Within r2SCAN+D3(BJ)-ATM, IrTi3 (Immm, orthorhombic) is found to have an E_form of -0.62 eV atom⁻¹. Bi2S4Sb (Imma, orthorhombic) was studied in DFT (PBEsol), where its volume per atom equals 25.8 Å^3/atom. Within DFT (PBEsol), CsKPbZn (Ama2, orthorhombic) is found to have a direction-averaged hole mass m_h (harmonic mean) of 1.218 m_e, a Voigt–Reuss–Hill shear modulus of 5.51 GPa, a VRH-averaged elastic modulus E of 14.46 GPa, a polycrystalline Poisson's ratio ν (Hill average) of 0.312 and a longitudinal wave velocity of the polycrystalline aggregate of 2.082 km/s. Within PET-OMat-S (machine-learned potential), Nb4Mo2Si3Ge (Imma) is found to have a volume per atom of 15.8 Å^3/atom. Co3Cu (P-6m2, hexagonal) ((0001) plane strained biaxially by +0.8%) was studied in DFT (LDA), where its net spin moment equals 1.13 μB/atom. S4Te2VW2 (P3m1, trigonal) was studied in r2SCAN+D3(BJ), where its net spin moment equals 0.11 μB/atom. NbMnCoPt (Pmmm) was studied in DFT (PBEsol), where its density of states N(E) averaged over approximately E_F ± 0.2 eV equals 0.827 states/eV per atom, its average electron speed at the Fermi level equals 3.543 10⁵ m/s, its spin polarization near E_F equals 3.27 %, its largest local magnetic moment (spin contribution) equals 1.922 μ_B, its volumetric magnetocrystalline anisotropy K_mc (positive for easy axis, negative for easy plane) equals -1.384 MJ/m³ and its orbital moment m_orb of the most strongly magnetic element equals 0.025 μ_B. Within GLLB-SC, Ba3BiNa3Sb2 (P-62m, hexagonal) is found to have a direction-averaged hole mass m_h (harmonic mean) of 0.303 m_e.